Simulation summary

gallium(III) phosphide (GaP) [P63mc], slip by 1/3[-12-10] on the (10-10) plane, cut between adjacent atomic planes with a spacing of 2.22 Å / PBEsol on r2SCAN geometries (remark: not checked against measurements) / unstable stacking fault energy γ_usf with relaxation only normal to the slip plane 1373 mJ/m²
isolated slab with 6 metal-atom layers built from bulk P21/c HfO2 in the (-111) orientation, bare slab, 2 In_Hf + 1 V_O per 44 Å² cell, In in the topmost cation layer / r2SCAN+rVV10 (remark: this method missed its lab check) / segregation energy from the film's middle (negative if favorable) -1.033 eV per In
amorphous SiO2 (low density), reaction Si-O + H2O → Si-OH + H-O of one molecule with one Si-O bond, a single typical 1.63 Å bond between the attacked Si (bound to 4 O) and the leaving O (bound to 2 Si, bond angle 127°) / r2SCAN+rVV10 (remark: barely checked against measurements; the glass is a bond-switching model; probably about 0.2 eV too low, to judge by coupled cluster on molecules) / transition-state energy relative to the gas-phase molecule and pristine glass 1.36 eV / ΔE‡ relative to the molecule's lowest minimum beside the bond 1.84 eV
chlorinated monoclinic HfO2(-111) surface at a Cl coverage of 9.2 nm⁻², reaction Hf(OCH3)2* + Cl* + CH3OH(g) → Hf(OCH3)3* + HCl(g) at a top Hf atom (originally bonded to 4 O and 3 Cl), 1.31 nm² slab cell / rev-vdW-DF2//r2SCAN+rVV10 (remark: not checked against measurements; includes the strain of a crowded layer; may include a rearrangement of the surface) / ΔE_rxn for the ligand-uptake step -0.58 eV